- Co2Mg9Y6 (Pnnm): DFT (r2SCAN) electrons per atom (filled shells, Y 4d) 2.3, band centre from the Fermi level (filled shells, Y 4d) -1.36 eV, electrons per atom (filled shells, Co 3d) 7.9, band centre from the Fermi level (filled shells, Co 3d) -2.17 eV